Computed values

- chalcopyrite CdSiAs2 (I-42d): BLYP formation energy from the elements -0.13 eV atom⁻¹ [measured: formation enthalpy = -74.5 kJ/mol, or -0.193 eV/atom]